First-principles data

- (111) face of bare silver, ordered monolayer of the carboxylic acid C3H6O2 (R-COOH → RCOO* + ½ H2, R = ethyl), coverage 3.97 molecules nm⁻², 2 per surface cell: BEEF-vdW on rev-vdW-DF2 geometries (remark: not checked against measurements) ΔE_rxn per molecule (vs uncoated surface + gas, negative if favourable) -0.17 eV, surface work function prior to functionalisation 4.67 eV
- hydroxylated monoclinic ZrO2(-111) at a bridging-OH density of 4.5 nm⁻², ordered monolayer of the silanetriol C8H20O3Si (O-H* + R-Si(OH)3 → O-Si(OH)2R* + H2O, R = octyl), coverage 2.25 molecules nm⁻², 1 per surface cell: optB88-vdW on rev-vdW-DF2 geometries (remark: not checked against measurements; the silanes aren't cross-linked; protons moved, so the layer isn't quite the equation's product; includes a rearrangement of the surface) ΔE_rxn per molecule (vs uncoated surface + gas, negative if favourable) -2.31 eV
- bare tetragonal SrTiO3(001), SrO-ended, ordered monolayer of the sulfonic acid C4H10O3S (R-SO3H → RSO3* + H*, R = butyl, H* on a surface anion), coverage 4.95 molecules nm⁻², 3 per surface cell: optB88-vdW on rev-vdW-DF2 geometries (remark: not checked against measurements) ΔE_rxn per molecule (vs uncoated surface + gas, negative if favourable) -3.02 eV
- adsorbate-free rutile-type TiO2(110), ordered monolayer of the thiol C11H25NS (R-SH → RS* + H*, R = 11-aminoundecyl, H* on a surface anion), coverage 2.61 molecules nm⁻², 1 per surface cell: BEEF-vdW on rev-vdW-DF2 geometries (remark: not checked against measurements; sensitive to the slab's thickness) ΔE_rxn per molecule (vs uncoated surface + gas, negative if favourable) -1.15 eV
- bare AlN(10-10), ordered monolayer of the sulfonic acid C18H38O3S (R-SO3H → RSO3* + H*, R = octadecyl, H* on a surface anion), 4.32 molecules per nm², 2 per cell: r²SCAN+rVV10 on rev-vdW-DF2 geometries (remark: not checked against measurements) ΔE_rxn per molecule (vs uncoated surface + gas, negative if favourable) -6.09 eV
- hydroxylated rutile SnO2(110), with 4.7 terminal OH and 4.7 bridging OH per nm², ordered monolayer of the aminosilane C12H29NSi (O-H* + R-SiMe2(NMe2) → O-SiMe2R* + HNMe2, R = octyl), coverage 3.11 molecules nm⁻², 2 per surface cell: optB88-vdW on rev-vdW-DF2 geometries (remark: not checked against measurements; sensitive to the slab's thickness) ΔE_rxn per molecule (vs uncoated surface + gas, negative if favourable) -1.00 eV
- bare α-Al2O3(1-102), ordered monolayer of the sulfonic acid C18H38O3S (R-SO3H → RSO3* + H*, R = octadecyl, H* on a surface anion), 4.11 molecules per nm², 1 per cell: r²SCAN+rVV10 on rev-vdW-DF2 geometries (remark: not checked against measurements) ΔE_rxn per molecule (vs uncoated surface + gas, negative if favourable) -5.16 eV
- uncoated hexagonal La2O3 (0001), ordered monolayer of the amine C10H6F17N (R-NH2 → RNH2*, R = 1H,1H,2H,2H-perfluorodecyl), coverage 2.99 molecules nm⁻², 2 per surface cell: rev-vdW-DF2 (remark: not checked against measurements) ΔE_rxn per molecule (vs uncoated surface + gas, negative if favourable) -1.40 eV, areal reaction energy ΔE/A (uncoated surface and gas as reference, ΔE < 0 favorable) -4.2 eV/nm²
- (0001) face of bare ruthenium, ordered monolayer of the phosphonic acid C6H6F9O3P (R-PO(OH)2 → RPO3H* + ½ H2, R = 1H,1H,2H,2H-perfluorohexyl), coverage 3.17 molecules nm⁻², 2 per surface cell: BEEF-vdW on rev-vdW-DF2 geometries (remark: not checked against measurements) ΔE_rxn per molecule (vs uncoated surface + gas, negative if favourable) -1.91 eV, surface work function prior to functionalisation 5.23 eV
- bare Pt(111), ordered monolayer of the phosphonic acid C6H6F9O3P (R-PO(OH)2 → RPO3H* + ½ H2, R = 1H,1H,2H,2H-perfluorohexyl), 3.75 molecules per nm², 1 per cell: optB88-vdW on rev-vdW-DF2 geometries (remark: not checked against measurements) ΔE_rxn per molecule (vs uncoated surface + gas, negative if favourable) -1.61 eV
- bare (10-10) surface of GaN, ordered monolayer of the carboxylic acid C13H10O2 (R-COOH → RCOO* + H*, R = biphenyl-4-yl, H* on a surface anion), coverage 3.04 molecules nm⁻², 1 per surface cell: BEEF-vdW on rev-vdW-DF2 geometries (remark: not checked against measurements) ΔE_rxn per molecule (vs uncoated surface + gas, negative if favourable) -3.76 eV
- bare (100) surface of TiC, ordered monolayer of the amine C12H27N (R-NH2 → RNH2*, R = dodecyl), coverage 5.36 molecules nm⁻², 1 per surface cell: BEEF-vdW on rev-vdW-DF2 geometries (remark: not checked against measurements) ΔE_rxn per molecule (vs uncoated surface + gas, negative if favourable) -1.15 eV, surface work function prior to functionalisation 4.64 eV
- H-capped Si(111) (every first-layer Si bearing a single H), ordered monolayer of the alkene C13H24 (Si-H* + R-CH=CH2 → Si-CH2CH2R*, R = undec-10-enyl), coverage 3.91 molecules nm⁻², 2 per surface cell: rev-vdW-DF2 (remark: not checked against measurements) ΔE_rxn per molecule (vs uncoated surface + gas, negative if favourable) -2.25 eV, areal reaction energy ΔE/A (uncoated surface and gas as reference, ΔE < 0 favorable) -8.8 eV/nm²
- bare Al(111), ordered monolayer of the phosphonic acid C6H2F5O3P (R-PO(OH)2 → RPO3H* + ½ H2, R = pentafluorophenyl), 4.15 molecules per nm², 2 per cell: rev-vdW-DF2 (remark: not checked against measurements; a thicker slab binds a little more weakly) ΔE_rxn per molecule (vs uncoated surface + gas, negative if favourable) -2.79 eV, areal reaction energy ΔE/A (uncoated surface and gas as reference, ΔE < 0 favorable) -11.6 eV/nm²
- bare CoSi2(111), ending in a Si-Co-Si trilayer, ordered monolayer of the carboxylic acid C13H26O2 (R-COOH → RCOO* + ½ H2, R = dodecyl), 3.28 molecules per nm², 2 per cell: BEEF-vdW on rev-vdW-DF2 geometries (remark: not checked against measurements) ΔE_rxn per molecule (vs uncoated surface + gas, negative if favourable) -1.58 eV, surface work function prior to functionalisation 5.37 eV
- bare (110) surface of NiAl, ordered monolayer of the phosphonic acid C2H7O3P (R-PO(OH)2 → RPO3H* + ½ H2, R = ethyl), coverage 3.46 molecules nm⁻², 2 per surface cell: rev-vdW-DF2 (remark: not checked against measurements) ΔE_rxn per molecule (vs uncoated surface + gas, negative if favourable) -2.40 eV, areal reaction energy ΔE/A (uncoated surface and gas as reference, ΔE < 0 favorable) -8.3 eV/nm², surface work function prior to functionalisation 4.91 eV